First-principles data

DFT-PBEsol run on LaGaGe (P6/mmm) finished: bulk modulus K = 73 GPa
BEEF-vdW run on Bi3O4Br (P4/mmm, #123) finished: bulk modulus K = 59 GPa
PET-MAD-S 1.6 (machine-learned potential) run on SrV2PdO8 (P-3, #147) finished: bulk modulus K = 41 GPa
DFT-HSE06 run on Mg4Sc4ZnCu (Cmmm) finished: bulk modulus K = 56 GPa
DFT-PBEsol run on MgZrIrIn (F-43m, #216) finished: bulk modulus K = 142 GPa
PET-MAD-S 1.6 (machine-learned potential) run on Sc3Ga4Si2 (P-62m) finished: bulk modulus K = 83 GPa
PET-OMat-S (machine-learned potential) run on BaLa (P-3m1, #164) finished: bulk modulus K = 15 GPa
PET-MAD-S 1.6 (machine-learned potential) run on Ti2CSi (Pmc21, #26) finished: bulk modulus K = 198 GPa
DFT-PBEsol run on Ta3TiCN3 (P4mm, #99) finished: bulk modulus K = 336 GPa
DFT-r2SCAN run on SnSi5C6 (Pmm2, #25) finished: bulk modulus K = 209 GPa
SevenNet-l3i5 (machine-learned potential) run on In2Mg (I4/mcm, #140) finished: bulk modulus K = 32 GPa
DFT-PBEsol run on Na2ZnSnSeS3 (Cm, #8) finished: bulk modulus K = 36 GPa
DFT-HSE06 run on Ru2CuAl3 (Cmmm) finished: bulk modulus K = 190 GPa
DFT-r2SCAN run on InGaAl2Sb4 (Amm2, #38) finished: bulk modulus K = 52 GPa
DFT-HSE06 run on CaRh3InGe (P-6m2, #187) finished: bulk modulus K = 126 GPa
DFT-PBEsol run on W3MoC2Si2 (P3m1, #156) finished: bulk modulus K = 257 GPa
PET-MAD-S 1.6 (machine-learned potential) run on V2Cu (P21/m, #11) finished: bulk modulus K = 164 GPa
DFT-PBEsol run on Cu2InAlS2Se2 (P1) finished: bulk modulus K = 75 GPa
MACE-MPA-0 (machine-learned potential) run on Zn3CdSSeTe2 (Cm, #8) finished: bulk modulus K = 48 GPa
DFT-HSE06 run on Pd4GeSi (P4/mmm, #123) finished: bulk modulus K = 161 GPa
DFT-HSE06 run on ZrAgGa2 (P4/mmm, #123) finished: bulk modulus K = 110 GPa
DFT (LDA) run on Cd4HgO5 (I4/m, #87) finished: bulk modulus K = 162 GPa
SevenNet-l3i5 (machine-learned potential) run on AuCuSi (F-43m, #216) finished: bulk modulus K = 137 GPa
PET-OMat-S+D3(BJ) (machine-learned potential) run on Hg5S2Se3 (R3m, #160) finished: bulk modulus K = 51 GPa